Al2CS (space group P-3m1, No. 164) / r2SCAN+rVV10 / atomic volume 15.4 Å³/atom
Cu2SeO4F2 (space group Ccce, No. 68) / r2SCAN+rVV10 / ΔHf -1.03 eV/atom
YCo4Cu intermetallic (space group P-6m2, No. 187) / r2SCAN meta-GGA / density 7.81 g/cm³ / E_compound − E_competing phases 73 meV per atom / cohesive energy per atom 4.53 eV/atom / N(EF) 0.81 per eV per atom
manganese osmium oxide MnOs2O6 (space group C2/m, No. 12), (1 1 -1) surface / r2SCAN meta-GGA / E_vac − EF 5.45 eV
thallium silver zinc oxide TlAgZn2O4 (space group R-3m, No. 166) / r2SCAN meta-GGA (remark: the crystal is unstable) / decomposition energy for Zn(s) release 2.97 eV per Zn atom
NbPdZn2 intermetallic (space group Fm-3m, No. 225) / r2SCAN meta-GGA / density 9.19 g/cm³ / E_compound − E_competing phases 256 meV per atom / cohesive energy per atom 3.51 eV/atom / N(EF) 0.61 per eV per atom
AlNa2BO4 (space group P21/c, No. 14) / r2SCAN meta-GGA / ΔHf -2.54 eV/atom
Ca3Ti3Cu4 (space group P4/mmm) / r2SCAN meta-GGA / density 4.29 g/cm³ / E_compound − E_competing phases 163 meV per atom / cohesive energy per atom 3.54 eV/atom / N(EF) 0.69 per eV per atom
Ba2NaB17C (space group Cm, No. 8) / r2SCAN meta-GGA / B0 151 GPa
CoPd2Be3 intermetallic (space group P-3m1, No. 164) / r2SCAN meta-GGA / shear modulus G 102 GPa / Young's modulus 255 GPa
U4Co4GaAl (space group P4/m) / r2SCAN meta-GGA / B0 112 GPa
zirconium tin selenide ZrSn2Se6 (space group R-3m, No. 166) / r2SCAN+rVV10 / ΔHf -0.82 eV/atom